Calculated properties

formula	space group	case	functional	result
Sn2GaY6	P-62m	neutral missing tin atom (v_{Sn}), 27-atom cell	PBEsol	density of states N(E) averaged over approximately E_F ± 0.4 eV 1.423 states/eV per atom
Rh2ZrHf3	P4/mmm	neutral missing rhodium atom (v_{Rh}), 24-atom cell	PBEsol	density of states N(E) averaged over approximately E_F ± 0.4 eV 0.874 states/eV per atom
1T-ZrTe2	P-3m1	-	HSE06+D3(BJ)	density of states N(E) averaged over approximately E_F ± 0.4 eV 0.179 states/eV per atom
V2Co	I4/mcm	-	PBEsol	density of states N(E) averaged over approximately E_F ± 0.4 eV 1.181 states/eV per atom; highest zone-center phonon frequency of the computed cell 395.2 cm-1
CeNi2Si2	I4/mmm	-	r2SCAN	density of states N(E) averaged over approximately E_F ± 0.4 eV 1.368 states/eV per atom
Ta2Zr	P63/mmc	-	HSE06	density of states N(E) averaged over approximately E_F ± 0.4 eV 1.288 states/eV per atom
In4Ca3Ge2	P31m	aluminum replacing indium (Al_{In}) (12-fold site), 1 in 12	vdW-DF3-opt2	density of states N(E) averaged over approximately E_F ± 0.4 eV 0.377 states/eV per atom
MoW4N5	P-6m2	tantalum replacing tungsten (Ta_{W}) (site 1 of 2), 1 in 16	PBEsol	density of states N(E) averaged over approximately E_F ± 0.4 eV 0.511 states/eV per atom